When KAg2PSe4 (I-42m) is calculated with PBEsol (remark: doubtful: the gap is so narrow that the bands may be inverted), the hole mass (harmonic mean over directions) is 0.456 m_e. When SrLa2ZrO6 (R-3) is calculated with PBEsol, the hole mass (harmonic mean over directions) is 1.713 m_e, the shear modulus (Hill average) is 51.27 GPa, the Young's modulus (Hill average) is 130.5 GPa, the elastic constant C11 is 210.7 GPa and the elastic constant C12 is 96.06 GPa. When B4P2AsSb (Pmm2) is calculated with PBEsol, the hole mass (harmonic mean over directions) is 0.264 m_e, the shear modulus (Hill average) is 126.1 GPa, the Young's modulus (Hill average) is 292.2 GPa, the Poisson's ratio (Hill average) is 0.158 and the Vickers hardness (empirical estimate) is 19.05 GPa. When NaAlSe2 (C2) is calculated with LDA, the hole mass (harmonic mean over directions) is 1.555 m_e. When Li2GeSSe2 (Imm2) is calculated with r2SCAN, the hole mass (harmonic mean over directions) is 0.804 m_e. When SrSiAsP (I212121) is calculated with PBEsol, the hole mass (harmonic mean over directions) is 0.308 m_e, the shear modulus (Hill average) is 23.57 GPa, the Young's modulus (Hill average) is 61.67 GPa, the highest zone-centre vibration of the computed cell is 477.2 cm⁻¹, the energy of mixing from SrSiAs2 and SrSiP2 in the I-42d structure is 6.136 meV/atom and the Poisson's ratio (Hill average) is 0.308. When Pb3SrO4 (Cmmm) is calculated with r2SCAN (remark: doubtful: the gap is so narrow that the bands may be inverted), the hole mass (harmonic mean over directions) is 0.097 m_e. We ran r2SCAN on Cd4Zn3S6Se (R3m) and found that its hole mass (harmonic mean over directions) is 0.487 m_e. When Ag2GaAlSe4 (I-42m) is calculated with rMS-RPBEl, the hole mass (harmonic mean over directions) is 0.236 m_e. When ZnIn3PTe3Se (P1) is calculated with LDA, the hole mass (harmonic mean over directions) is 0.152 m_e. When YInSi2O7 (C2) is calculated with mBJ (remark: doubtful), the hole mass (harmonic mean over directions) is 2.961 m_e. When AgCuCdGeSe2S2 (C2) is calculated with r2SCAN, the hole mass (harmonic mean over directions) is 0.247 m_e, the highest zone-centre vibration of the computed cell is 341.3 cm⁻¹ and the energy of mixing from AgCuCdGeSe4 and AgCuCdGeS4 in the I-4 structure is 5.232 meV/atom. When MgP2O6 (P-31m) is calculated with LDA, the hole mass (harmonic mean over directions) is 2.401 m_e. We ran r2SCAN on Na3Bi2SbTe6 (C2/m) (remark: doubtful) and found that its hole mass (harmonic mean over directions) is 0.868 m_e. When Al4GeSb2Te (I-42m) is calculated with r2SCAN, the hole mass (harmonic mean over directions) is 0.219 m_e and the highest zone-centre vibration of the computed cell is 359.1 cm⁻¹. When Ba2CdH6 (Fm-3m) is calculated with r2SCAN+D3(BJ), the hole mass (harmonic mean over directions) is 0.382 m_e. We ran r2SCAN+D3(BJ) on Cu2SnBr6 (R-3) (remark: doubtful) and found that its hole mass (harmonic mean over directions) is 2.884 m_e. We ran vdW-DF on Ba2Sc2Ag2S4TeSe (Amm2) (remark: doubtful) and found that its hole mass (harmonic mean over directions) is 0.595 m_e. When BaCu2SiSe2Te2 (C2) is calculated with r2SCAN, the hole mass (harmonic mean over directions) is 1.399 m_e. When KNaNb2O6 (R3m) is calculated with r2SCAN (remark: doubtful), the hole mass (harmonic mean over directions) is 1.617 m_e. We ran PBEsol on CaMg2AsP (P-3m1) (periodic 2/2 multilayer) and found that its hole mass (harmonic mean over directions) is 0.293 m_e, its shear modulus (Hill average) is 40.57 GPa, its Young's modulus (Hill average) is 98.29 GPa, its elastic constant C11 is 114.3 GPa, its elastic constant C12 is 38.28 GPa and its elastic constant C13 is 29.01 GPa. We ran SOGGA on ZnCdSn3O8 (Cm) (remark: doubtful) and found that its hole mass (harmonic mean over directions) is 2.197 m_e. When Cd2MgZn3O6 (P1) is calculated with PBEsol, the hole mass (harmonic mean over directions) is 0.343 m_e. We ran LDA on In3VO4 (Imm2) and found that its hole mass (harmonic mean over directions) is 0.351 m_e. We ran r2SCAN on Mg2TaN3 (C2/c) and found that its hole mass (harmonic mean over directions) is 0.615 m_e. When Bi2TaNbO8 (C2) is calculated with r2SCAN, the hole mass (harmonic mean over directions) is 0.719 m_e, the highest zone-centre vibration of the computed cell is 762.0 cm⁻¹ and the energy of mixing from BiNbO4 and BiTaO4 in the C2/c structure is 1.085 meV/atom. We ran HSE06 on CsHgBiF6 (P312) (remark: doubtful) and found that its hole mass (harmonic mean over directions) is 4.878 m_e. When Mg8SeSTe6 (Pm) is calculated with PBEsol, the hole mass (harmonic mean over directions) is 0.518 m_e, the shear modulus (Hill average) is 12.10 GPa, the Young's modulus (Hill average) is 32.95 GPa, the highest zone-centre vibration of the computed cell is 315.0 cm⁻¹, the energy of mixing from Mg4STe3 and Mg4SeTe3 in the Pmn21 structure is 0.678 meV/atom and the Poisson's ratio (Hill average) is 0.361. When Zr2PtS6 (P-3m1) is calculated with TASK, the hole mass (harmonic mean over directions) is 1.230 m_e. We ran HISS on LaAlSeS (Pm) (remark: doubtful) and found that its hole mass (harmonic mean over directions) is 0.684 m_e. When Pb2Mg2S3Se (R-3m) is calculated with LDA (remark: doubtful: the cell isn't fully relaxed), the hole mass (harmonic mean over directions) is 0.297 m_e. When Cs4RbCuO2Te (P4/mmm) is calculated with mBEEF (remark: doubtful), the hole mass (harmonic mean over directions) is 2.535 m_e.